DFT results

At the r2SCAN meta-GGA level, largely disordered Ca3Cr on amorphous ZrO2 with 7 O/nm² between them (remark: a learned potential made the glass) shows a work function of the separated electrode of 2.961 eV. According to r2SCAN meta-GGA, crystalline Zr on amorphous HfO2 with 4.5 O/nm² between them (remark: a learned potential made the glass) has a work function of the separated electrode of 3.793 eV and a work per unit area to separate the interface without relaxation of 3.485 J/m^2. According to r2SCAN meta-GGA, a-HfO2 with a crystalline TiZr metal gate (remark: a learned potential made the glass) has a work function of the separated electrode of 3.593 eV and a work per unit area to separate the interface without relaxation of 4.810 J/m^2. At the r2SCAN meta-GGA level, a-ZrO2 with a Ca3Sb metal gate (remark: a learned potential made the glass) shows a work function of the separated electrode of 2.968 eV. At the r2SCAN meta-GGA level, a-HfSiO4 with a crystalline HfZrC2 metal gate, with 7 O/nm² at the interface (remark: a learned potential made the glass) shows a work function of the separated electrode of 4.462 eV. At the r2SCAN meta-GGA level, a-HfO2 with a Co3Sb metal gate (remark: a learned potential made the glass) shows a work function of the separated electrode of 4.469 eV and a work per unit area to separate the interface without relaxation of 0.363 J/m^2. According to r2SCAN meta-GGA, crystalline Hf3Nb on amorphous HfO2 with 2 O/nm² between them (remark: a learned potential made the glass) has a work function of the separated electrode of 3.980 eV and a work per unit area to separate the interface without relaxation of 3.902 J/m^2. According to r2SCAN meta-GGA, a-ZrO2 with a crystalline MoTaN2 metal gate, with 4.5 O/nm² at the interface (remark: a learned potential made the glass) has a work function of the separated electrode of 6.037 eV. At the r2SCAN meta-GGA level, a-ZrO2 with a largely disordered Ti3Ni metal gate, with 4.5 O/nm² at the interface (remark: a learned potential made the glass) shows a work function of the separated electrode of 3.647 eV. At the r2SCAN meta-GGA level, a-HfO2 with a crystalline MoN metal gate (remark: a learned potential made the glass) shows a work function of the separated electrode of 3.716 eV and a work per unit area to separate the interface without relaxation of 2.078 J/m^2. At the r2SCAN meta-GGA level, a-HfSiO4 with a Ta3La metal gate (remark: a learned potential made the glass) shows a work function of the separated electrode of 2.572 eV and a work per unit area to separate the interface without relaxation of 1.759 J/m^2. According to r2SCAN meta-GGA, crystalline Ti3ZrN4 on amorphous HfO2 with 2 O/nm² between them (remark: a learned potential made the glass) has a work function of the separated electrode of 4.490 eV and a work per unit area to separate the interface without relaxation of 3.471 J/m^2. At the r2SCAN meta-GGA level, a-Al2O3 with a Ca3Sr metal gate (remark: a learned potential made the glass) shows a work function of the separated electrode of 2.717 eV. At the r2SCAN meta-GGA level, crystalline ZrC on amorphous HfO2 with 7 O/nm² between them (remark: a learned potential made the glass) shows a work function of the separated electrode of 4.930 eV. According to r2SCAN meta-GGA, crystalline HfAlC2 on amorphous ZrO2 (remark: a learned potential made the glass) has a work function of the separated electrode of 4.247 eV and a work per unit area to separate the interface without relaxation of 4.057 J/m^2. At the r2SCAN meta-GGA level, crystalline TiW on amorphous HfSiO4 with 2 O/nm² between them (remark: a learned potential made the glass) shows a work function of the separated electrode of 4.528 eV and a work per unit area to separate the interface without relaxation of 2.296 J/m^2. At the r2SCAN meta-GGA level, largely disordered BeTi on amorphous HfO2 with 2 O/nm² between them (remark: a learned potential made the glass) shows a work function of the separated electrode of 3.764 eV and a work per unit area to separate the interface without relaxation of 3.760 J/m^2. At the r2SCAN meta-GGA level, a-ZrO2 with a Fe metal gate (remark: a learned potential made the glass) shows a work function of the separated electrode of 4.013 eV and a work per unit area to separate the interface without relaxation of 2.117 J/m^2. According to r2SCAN meta-GGA, a-HfO2 with a crystalline TaTiN2 metal gate (remark: a learned potential made the glass) has a work function of the separated electrode of 2.850 eV and a work per unit area to separate the interface without relaxation of 2.117 J/m^2. At the r2SCAN meta-GGA level, a-ZrO2 with a largely disordered Ni3Pb metal gate, with 7 O/nm² at the interface (remark: a learned potential made the glass) shows a work function of the separated electrode of 4.679 eV. According to r2SCAN meta-GGA, a-HfO2 with a crystalline NbW metal gate, with 4.5 O/nm² at the interface (remark: a learned potential made the glass) has a work function of the separated electrode of 5.056 eV and a work per unit area to separate the interface without relaxation of 2.859 J/m^2. According to r2SCAN meta-GGA, a-ZrO2 with a Co3Sc metal gate (remark: a learned potential made the glass) has a work function of the separated electrode of 3.377 eV and a work per unit area to separate the interface without relaxation of 3.475 J/m^2. According to r2SCAN meta-GGA, a-HfO2 with a largely disordered CaPd metal gate, with 2 O/nm² at the interface (remark: a learned potential made the glass) has a work function of the separated electrode of 3.010 eV and a work per unit area to separate the interface without relaxation of 3.172 J/m^2. At the r2SCAN meta-GGA level, a-Al2O3 with a largely disordered Zr3Ni metal gate, with 2 O/nm² at the interface (remark: a learned potential made the glass) shows a work function of the separated electrode of 3.330 eV and a work per unit area to separate the interface without relaxation of 4.060 J/m^2.